Computed values

r²SCAN+D3(BJ)-ATM predicts that a (10-10) slab of hafnium copper telluride (Hf₆CuTe₂) [P-62m, no. 189] (film thickness 13.0 Å) has a calculated E_gap of 0.00 eV.
DFT (r2SCAN) predicts that the (010) surface of Ag2Se [Pnma] (7.2 Å film) has a mean nearest-neighbor separation of 2.657 Å, a film thickness measured between the outermost atomic centers of 5.097 Å and a separation of the closest pair of atoms of 2.603 Å.
DFT (r2SCAN) gives niobium vanadium molybdenum silicide (Nb₃VMo₂Si₂) [Pmm2, no. 25] a polycrystalline transverse sound velocity of 3.859 km s⁻¹ and a θD from the mean sound velocity of 515.6 K.
DFT-PBEsol predicts that Pt substituting for Au (site 3 of 4) in Pd3Au7 [C2/m] (2.86% Pt) has a near-Fermi-level density of states (DOS, window half-width ≈ 0.4 eV) of 0.461 states/eV per atom.